Simulation summary

tetragonal Co₄ScSi₂ (space group No. 136) by DFT-r2SCAN => number of electrons in occupied 3d states per Sc atom 2.0, centre of gravity of the occupied Sc 3d states with respect to the Fermi energy -2.33 eV, number of electrons in occupied 3d states per Co atom 7.8, centre of gravity of the occupied Co 3d states with respect to the Fermi energy -2.59 eV, number of electrons in occupied 3p states per Si atom 3.2, centre of gravity of the occupied Si 3p states with respect to the Fermi energy -3.96 eV
PbCeAg2Br8 (space group P-1) by r2SCAN+rVV10 => average volume per atom 31.6 A^3/atom
orthorhombic CuYLaSi₃ (space group No. 69) by DFT-r2SCAN => interband imaginary permittivity ε″ at 0.5 eV 50, interband imaginary permittivity ε″ at 0.75 eV 19, interband imaginary permittivity ε″ at 1 eV 19, interband imaginary permittivity ε″ at 1.25 eV 22, interband imaginary permittivity ε″ at 1.5 eV 23, interband imaginary permittivity ε″ at 2 eV 20
monoclinic Ce₄B₂N₅ (space group No. 12) by DFT-r2SCAN => mean net atomic charge of Ce from Bader analysis 1.79 e, mean net atomic charge of B from Bader analysis 1.19 e, mean net atomic charge of N from Bader analysis -1.91 e
triclinic C₄₄H₂₂F₄N₄ (space group No. 2) by r2SCAN+rVV10 => distance to the convex hull 310 meV per atom, cohesive energy E_c 5.61 eV per atom, density 1.53 g/cc
monoclinic C₂₀H₁₄N₂O₂ (space group No. 14) by DFT-HSE06 => theoretical band gap 2.23 eV
tetragonal InRu₄Hf₅ (space group No. 123) by DFT-r2SCAN => density of electronic states at ε_F 0.34 per eV per atom
cubic TaAg₃Te₄ (space group No. 215) by r2SCAN with spin–orbit coupling => split-off energy Δ_so 0.30 eV, valence-band spin-splitting energy 2 meV, conduction-band spin splitting 30 meV, spin-splitting strength α in the conduction band 0.37 eV Å
monoclinic PuInCl₅ (space group No. 15) by r2SCAN+rVV10 => formation energy from the elements -1.77 eV per atom
trigonal AlIn₂F₉ (space group No. 150) by r2SCAN shifted to the HSE06 gap => photon energy at which the direct absorption coefficient reaches 1 μm⁻¹ 7.55 eV, theoretical absorption threshold measured from the band-gap energy 0.56 eV, photon energy at which the direct absorption coefficient reaches 10 μm⁻¹ 7.98 eV, optical absorption coefficient for vertical transitions at a wavelength of 589 nm 0.00 per μm, η_max of an ideal 0.5 μm thick solar cell (direct transitions only) 0.0 %
tetragonal Ga₄Pd₃Y (space group No. 123) by DFT-r2SCAN => interband imaginary permittivity ε″ at 0.5 eV 73, interband imaginary permittivity ε″ at 0.75 eV 47, interband imaginary permittivity ε″ at 1 eV 36, interband imaginary permittivity ε″ at 1.25 eV 21, interband imaginary permittivity ε″ at 1.5 eV 14, interband imaginary permittivity ε″ at 2 eV 9.7
orthorhombic FeH₂Cl₂ (space group No. 66) by r2SCAN+U+rVV10 => highest spin moment in any atom-centred sphere 3.50 Bohr magnetons